With AM05, we obtain for ordered K$_{1.5}$Na$_{0.5}$N$_2$I (Cm) a density of states within about 0.2 eV of the Fermi level of 0.651 states/eV per atom.
Calculations on Nb2V3Fe (R-3m) with SCAN yield a density of states within about 0.2 eV of the Fermi level of 0.846 states/eV per atom.
Calculations on MoTa$_4$ (R$\bar{3}$m) ([11$\bar{2}$0] axis strained by +2.25%, remaining dimensions unchanged) with rev-vdW-DF2 yield a density of states within about 0.2 eV of the Fermi level of 1.114 states/eV per atom.
With LDA, we obtain for L12 ZrPt3 (Pm-3m) a density of states within about 0.2 eV of the Fermi level of 0.150 states/eV per atom and a mean Fermi velocity of 4.068 10⁵ m/s.
Calculations on IrCu2 (C2/m) with PBEsol+SOC yield a density of states within about 0.2 eV of the Fermi level of 1.026 states/eV per atom.
With rSCAN, we obtain for Ba2SrNa (Cmmm) (on the lattice of Ba2SrCa) a density of states within about 0.2 eV of the Fermi level of 1.255 states/eV per atom.
With r2SCAN+SOC, we obtain for Nb$_7$Ta$_2$ (C2/m) (+1% (100) biaxial strain) a density of states within about 0.2 eV of the Fermi level of 1.397 states/eV per atom.
With MS-B86bl, we obtain for HfSi (Cmcm) a density of states within about 0.2 eV of the Fermi level of 0.246 states/eV per atom.
Calculations on BiNiIn (F$\bar{4}$3m) with BLYP yield a density of states within about 0.2 eV of the Fermi level of 0.502 states/eV per atom and a mean Fermi velocity of 6.986 10⁵ m/s.
With r2SCAN+rVV10, we obtain for WVTi (I4mm) a density of states within about 0.2 eV of the Fermi level of 1.393 states/eV per atom and a mean Fermi velocity of 3.214 10⁵ m/s.
With WC, we obtain for NbTi$_3$CN$_3$ (R3m) a density of states within about 0.2 eV of the Fermi level of 0.379 states/eV per atom.
With AM05, we obtain for Cu$_3$O (P$\bar{3}$1m) (at 6 GPa) a density of states within about 0.2 eV of the Fermi level of 0.229 states/eV per atom.